Task: estimate the DFT (LDA) result for PbAu4SiP2As2 (space group #38).
Answer: density of states within about 0.2 eV of the Fermi level 0.358 states/eV per atom

Task: estimate the DFT-PBE result for AlPtCo2 (space group #47) (+1.6% equibiaxial strain in (100)).
Answer: density of states within about 0.2 eV of the Fermi level 1.218 states/eV per atom, mean Fermi velocity 2.255 10⁵ m/s, spin polarisation near the Fermi level -67.52 % and largest spin moment on one atom 1.242 μB

Q: What does DFT-PBEsol give for ordered Sn0.5Ge0.4Si0.1 (space group #8) (+2% axial strain in the [010] direction)?
A: The density of states within about 0.2 eV of the Fermi level is 0.082 states/eV per atom, the energy relative to the unstrained cell is 2.408 meV/atom and the uniaxial stress, positive in tension is 1.441 GPa.

Task: estimate the DFT (LDA) result for SnSi3CGe3 (space group Pmm2).
Answer: density of states within about 0.2 eV of the Fermi level 0.128 states/eV per atom

Q: What does DFT-PBE give for GaCo2LiO4 (space group #12) (remark: doubtful)?
A: The density of states within about 0.2 eV of the Fermi level is 0.083 states/eV per atom.

Q: What does PBE+SOC give for a sheet of Ge2SSe3?
A: The density of states within about 0.2 eV of the Fermi level is 0.225 states/eV per atom.

Task: estimate the DFT-PBEsol result for CuCd2O3 (space group #71) (+1% equibiaxial strain in (100)).
Answer: density of states within about 0.2 eV of the Fermi level 0.142 states/eV per atom, energy relative to the unstrained cell 2.518 meV/atom and mean in-plane stress, positive in tension 3.514 GPa

Task: estimate the rev-vdW-DF2 result for SbBN2 (space group Pmma).
Answer: density of states within about 0.2 eV of the Fermi level 0.459 states/eV per atom

Q: What does DFT-PBE give for Heusler InCo2Fe (-1.5% equibiaxial strain in (001)) (remark: doubtful)?
A: The density of states within about 0.2 eV of the Fermi level is 0.387 states/eV per atom and the spin polarisation near the Fermi level is 8.84 %.

Task: estimate the optB88-vdW result for Ga2AsSb (space group R3m) (on the lattice of In2AsSb) (remark: doubtful).
Answer: density of states within about 0.2 eV of the Fermi level 0.113 states/eV per atom

Task: estimate the DFT (r2SCAN) result for RbN2 (space group I4/mmm) (+0.75% biaxial strain in the (100) plane).
Answer: density of states within about 0.2 eV of the Fermi level 0.668 states/eV per atom, mean Fermi velocity 3.268 10⁵ m/s, energy relative to the unstrained cell 0.231 meV/atom and mean in-plane stress, positive in tension 0.302 GPa

Task: estimate the DFT-PBEsol result for Ni4PdCoFe2 (space group #47) (-0.75% axial strain in the [010] direction).
Answer: density of states within about 0.2 eV of the Fermi level 0.689 states/eV per atom, spin polarisation near the Fermi level -57.46 %, largest spin moment on one atom 2.838 μB, energy relative to the unstrained cell 0.406 meV/atom and uniaxial stress, positive in tension -1.536 GPa

Q: What does r²SCAN+rVV10 give for Cr2SbTe (space group #187) (+2.4% equibiaxial strain in (0001))?
A: The density of states within about 0.2 eV of the Fermi level is 0.294 states/eV per atom, the mean Fermi velocity is 4.710 10⁵ m/s, the spin polarisation near the Fermi level is 91.62 %, the largest spin moment on one atom is 3.683 μB, the energy relative to the unstrained cell is 9.772 meV/atom and the mean in-plane stress, positive in tension is 2.976 GPa.

Q: What does DFT-PBE give for In2KCSb (space group #99) (+1.5% equibiaxial strain in (001)) (remark: doubtful)?
A: The density of states within about 0.2 eV of the Fermi level is 0.343 states/eV per atom and the energy relative to the unstrained cell is 3.044 meV/atom.

Q: What does DFT-PBE give for TaNb2CN2 (space group #156)?
A: The density of states within about 0.2 eV of the Fermi level is 0.404 states/eV per atom.

Task: estimate the DFT-PBEsol result for BaSnNb2O6 (space group P4/mmm) (-3% biaxial strain in the (001) plane).
Answer: density of states within about 0.2 eV of the Fermi level 0.302 states/eV per atom and mean in-plane stress, positive in tension -14.20 GPa

Q: What does DFT-PBEsol give for AlVScC (space group #187) (-3% axial strain in the [11-20] direction)?
A: The density of states within about 0.2 eV of the Fermi level is 0.513 states/eV per atom, the energy relative to the unstrained cell is 9.193 meV/atom and the uniaxial stress, positive in tension is -7.113 GPa.

Q: What does DFT-PBE give for Al2Cu3AgTi2 (space group #6) (-4.5% equibiaxial strain in (010))?
A: The density of states within about 0.2 eV of the Fermi level is 0.758 states/eV per atom, the largest spin moment on one atom is 0.028 μB, the energy relative to the unstrained cell is 48.96 meV/atom, the mean in-plane stress, positive in tension is -12.60 GPa and the spin polarisation near the Fermi level is 1.51 %.

Task: estimate the DFT-PBE result for rock-salt zirconium nitride.
Answer: density of states within about 0.2 eV of the Fermi level 0.332 states/eV per atom and mean Fermi velocity 10.20 10⁵ m/s

Task: estimate the DFT-PBEsol result for Co3Pt2Fe4Mn (space group #6).
Answer: density of states within about 0.2 eV of the Fermi level 0.583 states/eV per atom, spin polarisation near the Fermi level -38.71 % and largest spin moment on one atom 3.550 μB

Task: estimate the DFT (r2SCAN) result for Ni3Mn3GeP2 (space group #174).
Answer: density of states within about 0.2 eV of the Fermi level 0.494 states/eV per atom, spin polarisation near the Fermi level 2.94 % and largest spin moment on one atom 3.277 μB

Task: estimate the DFT-PBE result for ordered TaGe0.5Sn0.5 (space group #156).
Answer: density of states within about 0.2 eV of the Fermi level 1.320 states/eV per atom and mean Fermi velocity 3.166 10⁵ m/s

Q: What does revPBE+D3(BJ) give for AlInAsSb (space group #160)?
A: The density of states within about 0.2 eV of the Fermi level is 0.432 states/eV per atom.

Task: estimate the DFT (LDA) result for CoFe3 (space group #65) (-1.5% axial strain in the [001] direction).
Answer: density of states within about 0.2 eV of the Fermi level 1.391 states/eV per atom, mean Fermi velocity 2.693 10⁵ m/s, spin polarisation near the Fermi level -8.36 %, largest spin moment on one atom 2.090 μB, energy relative to the unstrained cell 2.144 meV/atom and uniaxial stress, positive in tension -3.858 GPa